formula  method  remark  bond dissociation energy at 0 K [eV]
gas-phase dissociation Rh(EtCp)(CO) → Rh(CO) + EtCp  ωB97M-V//ωB97X-D3(BJ)  not checked against measurements; a ground state's spin is unsure  2.86